[r²SCAN] La2MgAu4Si3 in P-4m2: states at Fermi level with spin-orbit coupling = 0.35 per eV per atom
[r²SCAN] TiPdAu4 in P2_1/m: states at Fermi level with spin-orbit coupling = 0.55 per eV per atom
[r²SCAN+rVV10] Y4NiTeSe2 in P2/m: states at Fermi level with spin-orbit coupling = 0.59 per eV per atom
[r²SCAN] Cu2PdTe4 in Imma: states at Fermi level with spin-orbit coupling = 0.57 per eV per atom
[r²SCAN] Ca3Pt2Sn4 in C2/m: states at Fermi level with spin-orbit coupling = 0.39 per eV per atom
[r²SCAN] UIr2Zn20 in Fd-3m: states at Fermi level with spin-orbit coupling = 0.26 per eV per atom
[r²SCAN+rVV10] La2GaTe in Cmcm: states at Fermi level with spin-orbit coupling = 0.34 per eV per atom
[r²SCAN+rVV10] Tl3MnSe4 in I-43m: states at Fermi level with spin-orbit coupling = 0.23 per eV per atom
[r²SCAN] Hf3Si in Pm-3m: states at Fermi level with spin-orbit coupling = 0.61 per eV per atom, cohesive energy with spin-orbit coupling = 5.96 eV/atom
[r²SCAN] Hf2Pd9Al in P4/mmm: states at Fermi level with spin-orbit coupling = 0.22 per eV per atom
[r²SCAN] Nb2RhIr3 in Cmmm: states at Fermi level with spin-orbit coupling = 0.49 per eV per atom, cohesive energy with spin-orbit coupling = 6.81 eV/atom
[r²SCAN] HfNbGe in Pnma: states at Fermi level with spin-orbit coupling = 0.47 per eV per atom